Computed values

Within r²SCAN, KCsAl2Si2 (space group P4mm) is found to have a formation enthalpy of -0.13 eV/atom.